Simulation summary

We ran r²SCAN with HSE06 band edges on phosphorus at the sulfur position (PS) in BaCu4S3 (Cmcm) (4c position, (x, y, z) = (0, 0.94, 0.25), growth chemical potentials minimizing the defect's E_form) (remark: The perfect crystal gains by a distortion that a defect or a carrier set off in another calculation, so it is probably unstable at 0 K, and these numbers are for the undistorted form) and found that its ΔHf (EF = E_VBM + Eg/2) is 0.72 eV.

When the (001) surface of ZnNiP4O12 (C2/c) (ending in 2 O over O, from the bulk band edges) is calculated with r²SCAN+U, the E_vac − E_VBM is 9.79 eV.

When a random alloy of Nb3Te0.25Au0.75 (Pm-3n) is calculated with r²SCAN, the avg. NN spacing (Nb–Te) is 2.93 angstrom and the avg. NN spacing (Nb–Au) is 2.93 angstrom.

We ran r²SCAN with HSE06 band edges on carbon at the oxygen position (CO) in BeSeO3·H2O (P2_12_12_1) (Wyckoff position 4a (0.21, 0.83, 0.88)) and found that its (3+/4+) thermodynamic transition level above the valence band edge is 0.63 eV, its (3+/4+) thermodynamic transition level below the conduction band edge is 5.95 eV, its (2+/3+) thermodynamic transition level above the valence band edge is 0.84 eV, its (2+/3+) thermodynamic transition level below the conduction band edge is 5.74 eV, its (+/2+) thermodynamic transition level above the valence band edge is 1.75 eV and its (+/2+) thermodynamic transition level below the conduction band edge is 4.83 eV.

We ran HSE on a (001) slab of tetragonal double perovskite Sr2GaSbO6 (GaSbO4 termination above Sr2O2, from the bulk band edges) and found that its E_vac − E_VBM is 6.97 eV.

When a neutral missing oxygen atom (VO) in Cu5SnO4(BO3)2 (P2_1/c) (in the oxygen-rich limit, 4e position at fractional coordinates 0.09, 0.11, 0.41) is calculated with r²SCAN, the defect formation enthalpy ΔHf is 3.11 eV.

We ran r²SCAN on the (111) surface of CuZnCr4Se8 (F-43m) (ending in Zn over 4 Se) and found that its WF is 6.21 eV.

When a missing scandium atom (VSc) in ScAlN2 (Pmc2_1) (growth conditions giving the lowest defect formation energy) is calculated with r²SCAN with HSE06 band edges, the ΔHf (EF = E_VBM + Eg/2) is 5.17 eV.

We ran HSE on a random alloy of Ni0.25Ca0.75Nb2O6 (Pbcn) and found that its calculated energy gap is 4.75 eV.

When a (110) slab of EuSn3 (Pm-3m) (half a plane of Sn termination above EuSn) is calculated with r²SCAN, the WF is 3.75 eV.

We ran HSE on the (110) surface of AgInSeS (Cc) (ending in Se over In, from the bulk band edges) and found that its CBM depth below vacuum is 4.87 eV.

When a (001) slab of Sc2Sb (P4/nmm) (Sc termination above Sb) is calculated with r²SCAN, the Sc magnetic moment (topmost sites, within atomic spheres) is 0.20 Bohr magnetons.

We ran r²SCAN on a (010) slab of LaNiO3 (Pnma) (LaO termination above O) and found that its WF is 2.81 eV.

When the (11-1) surface of Ag2GeTe3 (Cc) (ending in Ag over Ag and Te, from the bulk band edges) is calculated with r²SCAN+rVV10, the CBM depth below vacuum is 4.95 eV.

When a hole trapped by its own lattice distortion in MgCdTe2 (Pmn2_1) is calculated with r²SCAN+rVV10 (remark: no self-trapped carrier was found), the polaron self-trapping energy is 0.00 eV.

We ran r²SCAN on a (111) slab of TbCu4Ag (F-43m) (3 Cu termination above Ag) and found that its WF is 4.23 eV.

When a (010) slab of BiSc2IrO8 (Cmmm) (2 O termination above BiSc2IrO4) is calculated with r²SCAN, the energy of occupied surface states above the valence band maximum is 0.28 eV and the average surface stress (fxx + fyy)/2 (positive in tension) is 1.0 N/m.

When magnesium at the gallium position (MgGa) in Ga2GeO5 (Cmcm) (growth conditions giving the lowest defect formation energy) is calculated with r²SCAN with HSE06 band edges (remark: further charges may be stable), the defect formation energy at the valence band maximum (q = +1) is 2.25 eV, the defect formation energy at the valence band maximum (q = 0) is 1.60 eV and the defect formation energy at the valence band maximum (q = -1) is 2.98 eV.

When a random alloy of Cu2ZnGeS1.5Se2.5 (I-42m) is calculated with r²SCAN, the heat of mixing is 7.0 meV/atom, the solid-solution interaction parameter W is 0.060 eV per shared site, the density is 5.17 g cm⁻³ and the unit-cell volume increase over the Vegard value is -0.1 %.

We ran r²SCAN on a neutral Ga vacancy in ZrAuGa (P63/mmc) (Ga-rich) and found that its defect formation enthalpy ΔHf is 1.83 eV.

We ran r²SCAN with HSE06 band edges on a native scandium interstitial (Sc_i) in orthorhombic scandium molybdate (remark: further charges may be stable) and found that its number of unpaired electrons (q = +3) is 0.00, its number of unpaired electrons (q = +2) is 1, its number of unpaired electrons (q = +1) is 0.00 and its number of unpaired electrons (q = 0) is 3.

When a (011) slab of γ-boron (B termination above B, B and B) is calculated with r²SCAN, the E_surf is 2.59 J/m².

When a native selenium interstitial (Se_i) in MgCdSe2 (R3m) is calculated with r²SCAN+rVV10 with HSE06 band edges, the emission FWHM at room temperature for electron capture in charge state +1 is 0.29 eV.

We ran HSE on a gallium–phosphorus divacancy (VGa–VP) in gallium phosphide and found that its (3-/2-) thermodynamic transition level above the valence band edge is 2.01 eV and its (3-/2-) thermodynamic transition level below the conduction band edge is 0.23 eV.